vdW-DF2 run on hexagonal CaHfNi10 [P6/mmm] finished: density of states within about 0.4 eV of the Fermi level = 1.100 states/eV per atom, spin polarisation near the Fermi level = -13.54 %, largest spin moment on one atom = 0.173 μB
PBE+D3 run on trigonal ordered Sb2Se0.5S0.5 [P-3m1] (remark: doubtful) finished: density of states within about 0.4 eV of the Fermi level = 0.438 states/eV per atom
r2SCAN run on rhombohedral ordered Nb0.5Ta0.5Al5 [R-3] finished: density of states within about 0.4 eV of the Fermi level = 0.280 states/eV per atom
PBEsol run on Y3Ni6Si2 [Im-3m], +2.4% uniaxial strain along [111], other dimensions held (remark: doubtful: the average over energy may be far from the value at the Fermi level itself, and can even change the other way) finished: density of states within about 0.4 eV of the Fermi level = 0.795 states/eV per atom
RPBE run on HfWN2 [P-6m2], P-6m2 order with 62% unlike pairs finished: density of states within about 0.4 eV of the Fermi level = 0.122 states/eV per atom
PBE run on monoclinic AlGaNP [Pc] finished: density of states within about 0.4 eV of the Fermi level = 0.069 states/eV per atom
PBE run on monoclinic HfZr4WN6 [Pm] finished: density of states within about 0.4 eV of the Fermi level = 0.341 states/eV per atom
rVV10 run on trigonal ordered Sn1.5Ge0.5C [P3m1], 4 GPa finished: density of states within about 0.4 eV of the Fermi level = 0.209 states/eV per atom
r2SCAN run on rhombohedral VAl5 [R-3c] finished: density of states within about 0.4 eV of the Fermi level = 0.352 states/eV per atom
rev-vdW-DF2 run on V4C3Si [P63/mmc], on the lattice of Nb4C3Si finished: density of states within about 0.4 eV of the Fermi level = 0.849 states/eV per atom
rev-vdW-DF2 run on orthorhombic ordered ZrS1.5Te0.5 [Pmn21] (remark: doubtful) finished: density of states within about 0.4 eV of the Fermi level = 0.369 states/eV per atom
r2SCAN run on orthorhombic Ba10InAl10Pb [Pmm2] finished: density of states within about 0.4 eV of the Fermi level = 0.501 states/eV per atom
LAK run on monoclinic ordered Hf0.25Ti0.75Si [P21/m], -2.25% [100] uniaxial strain finished: density of states within about 0.4 eV of the Fermi level = 0.332 states/eV per atom
WC run on Ta2NbC3 [Ima2], on the lattice of Ta2NbN3 finished: density of states within about 0.4 eV of the Fermi level = 0.577 states/eV per atom
PBEsol run on tetragonal B7N6P [I-4m2], ε_biax = +0.75% in the (001) plane finished: density of states within about 0.4 eV of the Fermi level = 0.023 states/eV per atom, energy relative to the unstrained cell = 1.120 meV/atom, mean in-plane stress, positive in tension = 4.117 GPa
PBE run on trigonal Mn3Ni6InGa2 [P-3m1], ε_biax = -2.4% in the (0001) plane finished: density of states within about 0.4 eV of the Fermi level = 0.665 states/eV per atom, spin polarisation near the Fermi level = -26.15 %, largest spin moment on one atom = 3.268 μB, energy relative to the unstrained cell = 13.81 meV/atom, mean in-plane stress, positive in tension = -7.323 GPa
PBEsol run on monoclinic WTi3O8 [C2/m], ε_biax = +1% in the (001) plane finished: density of states within about 0.4 eV of the Fermi level = 0.536 states/eV per atom
r2SCAN+rVV10 run on orthorhombic BiVN2Br2 [Amm2] (remark: doubtful) finished: density of states within about 0.4 eV of the Fermi level = 0.598 states/eV per atom
optB88-vdW run on orthorhombic Zr2W3Ti3Si8 [Pmm2] finished: density of states within about 0.4 eV of the Fermi level = 0.570 states/eV per atom
PBEsol run on RuCoPt2Si8 [P4mm], on the lattice of RuCoNi2Si8 finished: density of states within about 0.4 eV of the Fermi level = 0.256 states/eV per atom
PBEsol run on tetragonal YInSnMoS8 [I-4m2], 1.5 GPa (remark: doubtful) finished: density of states within about 0.4 eV of the Fermi level = 0.179 states/eV per atom
LDA run on orthorhombic WFe [Cmmm] finished: density of states within about 0.4 eV of the Fermi level = 0.898 states/eV per atom, largest spin moment on one atom = 1.831 μB
PBEsol run on orthorhombic Ba2LaCu2BiO7 [Pmm2] (remark: doubtful) finished: density of states within about 0.4 eV of the Fermi level = 0.198 states/eV per atom
PBE run on monoclinic Al13Os4 [C2/m], +1.5% [100] uniaxial strain finished: density of states within about 0.4 eV of the Fermi level = 0.249 states/eV per atom, energy relative to the unstrained cell = 2.249 meV/atom, uniaxial stress, positive in tension = 3.031 GPa
PBEsol run on NbV3O8 [Cmmm], +1.12% shear strain between [001] and [010] finished: density of states within about 0.4 eV of the Fermi level = 0.445 states/eV per atom, spin polarisation near the Fermi level = 80.88 %, largest spin moment on one atom = 1.024 μB, energy relative to the unstrained cell = 0.508 meV/atom, shear stress = 1.427 GPa
WC run on SrLaCuO4 [Cmcm] finished: density of states within about 0.4 eV of the Fermi level = 0.255 states/eV per atom
PBE run on orthorhombic ordered W0.6Mo0.4Si2 [Fmmm] finished: density of states within about 0.4 eV of the Fermi level = 0.124 states/eV per atom
PBE+D3(BJ) run on trigonal ordered PtS0.25SeTe0.75 [P3m1], under biaxial strain of +1.5% in the (0001) plane, other dimensions fixed (remark: doubtful: the average over energy may be far from the value at the Fermi level itself, and can even change the other way) finished: density of states within about 0.4 eV of the Fermi level = 0.326 states/eV per atom
r2SCAN+rVV10 run on tetragonal Y2CoAl8 [P4/mmm] finished: density of states within about 0.4 eV of the Fermi level = 0.298 states/eV per atom
vdW-DF run on orthorhombic V2PBr [Amm2] finished: density of states within about 0.4 eV of the Fermi level = 0.539 states/eV per atom, largest spin moment on one atom = 1.996 μB
revPBE run on Ba3TaTi2O9 [P4/mmm] finished: density of states within about 0.4 eV of the Fermi level = 0.190 states/eV per atom, largest spin moment on one atom = 0.188 μB
PBE+U run on TiV2NbO8 [Pm], +3% uniaxial strain along [001] finished: density of states within about 0.4 eV of the Fermi level = 0.147 states/eV per atom, spin polarisation near the Fermi level = 61.07 %, largest spin moment on one atom = 1.432 μB